Simulation summary

We ran HSE06 hybrid DFT on Ta2CaSrBa2O9 (#164) (remark: doubtful: it includes the strain energy of another functional's geometry) and found that its energy of mixing ΔE_mix (reference states: Ba3CaTa2O9 and Sr3CaTa2O9, both in space group P-3m1) is -4.543 meV per atom.